DFT results

Within DFT (PBEsol), CsRbPtH₄ (cesium rubidium platinum hydride) (#119) is found to have an arithmetic mean of the Voigt and Reuss shear moduli of 5.76 GPa, a Young's modulus (Voigt–Reuss–Hill average) of 15.23 GPa, a C11 of 17.81 GPa, a C12 of 11.11 GPa and a C13 of 11.13 GPa.
IrInS₄ (iridium indium sulfide) (#10) was studied in DFT (PBEsol), where its arithmetic mean of the Voigt and Reuss shear moduli equals 37.86 GPa, its Young's modulus (Voigt–Reuss–Hill average) equals 96.78 GPa, its Poisson's ratio (Voigt–Reuss–Hill average) equals 0.278, its polycrystalline longitudinal sound velocity equals 4.386 km/s and its shear sound speed (polycrystalline) equals 2.431 km/s.
Within DFT (PBEsol), Zn₃N₂ (zinc nitride) (#194) is found to have an arithmetic mean of the Voigt and Reuss shear moduli of 60.79 GPa, a Young's modulus (Voigt–Reuss–Hill average) of 160.8 GPa, a C11 of 246.4 GPa, a C12 of 138.1 GPa, a C13 of 87.58 GPa and a C33 of 242.4 GPa.
Mg₅HgSSe₅ (#146) was studied in PET-MAD-S 1.6 (machine-learned potential), where its arithmetic mean of the Voigt and Reuss shear moduli equals 16.75 GPa, its Young's modulus (Voigt–Reuss–Hill average) equals 45.03 GPa, its C11 equals 72.16 GPa, its C12 equals 38.89 GPa, its C13 equals 33.27 GPa and its C33 equals 79.34 GPa.